Simulation summary

VAgAl₂ [P4/mmm] by PBEsol => density of states N(E) averaged over approximately EF ± 0.2 eV 0.402 states/eV per atom, arithmetic mean of the Voigt and Reuss shear moduli 57.42 GPa, E_VRH 150.1 GPa, C11 272.0 GPa, C12 35.75 GPa, C13 96.46 GPa
La₂PdZnAs₂O₂ [P4̄m2], -0.8% uniaxial strain parallel to [100] by PBEsol => density of states N(E) averaged over approximately EF ± 0.2 eV 0.440 states/eV per atom, total energy per atom referenced to zero strain 0.366 meV/atom, uniaxial stress σ (positive in tension) -0.788 GPa
ZrAgGa₂ [P4/mmm], under 6 GPa pressure by HSE06 => density of states N(E) averaged over approximately EF ± 0.2 eV 0.265 states/eV per atom, average Fermi velocity 8.045 10⁵ m/s
rhombohedral LaFeO₃ [R3̄c], under 2.5 GPa pressure by LDA => density of states N(E) averaged over approximately EF ± 0.2 eV 0.686 states/eV per atom, DOS spin polarization near EF -68.28 %, highest spin magnetic moment among all atomic sites 2.697 Bohr magnetons [expt.: LaFeO3 (Pnma) at ambient pressure: ordered moment 4.6 μB (for Fe)]
HfTiNi₆ [P6̄m2] by r²SCAN (remark: doubtful: the average over energy may be far from the value at the Fermi level itself, and can even change the other way) => density of states N(E) averaged over approximately EF ± 0.2 eV 0.280 states/eV per atom
Ti2Rh [I4/mmm] by rev-vdW-DF2 => density of states N(E) averaged over approximately EF ± 0.2 eV 0.474 states/eV per atom, average Fermi velocity 4.119 10⁵ m/s
TiCoAl [I4mm], [001] axis strained by -1.5%, remaining dimensions unchanged by r²SCAN+rVV10 => density of states N(E) averaged over approximately EF ± 0.2 eV 0.912 states/eV per atom, average Fermi velocity 2.206 10⁵ m/s, direction-averaged Drude plasma frequency 3.384 eV, basal-plane Drude plasma energy ħω_p 3.287 eV, c-axis Drude plasma frequency 3.569 eV, bulk resistivity × MFP, directional mean 12.78 10⁻¹⁶ Ω m²
Pt₄CuAl₃ [P4/mmm], in the Ni₄CuAl₃ lattice by HSE06 => density of states N(E) averaged over approximately EF ± 0.2 eV 0.251 states/eV per atom